Task: estimate the r2SCAN+rVV10 result for Cs$_{2}$ReCl$_{5}$F (I4mm).
Answer: electron mass (in the ab plane) 23 m_e

Task: estimate the r2SCAN+rVV10 result for C2H9AgN2O2 (P21/c, no. 14).
Answer: electron mass (along b) 0.73 m_e, electron mass (at 3° from a) 0.80 m_e and electron mass (at 3° from the normal to the ab plane) 1.0 m_e

Q: What does r2SCAN give for RaGe$_{6}$N$_{8}$ (Imm2)?
A: The electron mass (along a) is 0.36 m_e, the electron mass (along c) is 0.79 m_e and the electron mass (along b) is 0.94 m_e.

Q: What does r2SCAN+rVV10 give for S6 Tl2 U1 Y2 (C2/m, monoclinic)?
A: The electron mass (at 2° from a) is 6.4 m_e, the electron mass (along b) is 7.6 m_e and the electron mass (at 2° from the normal to the ab plane) is 26 m_e.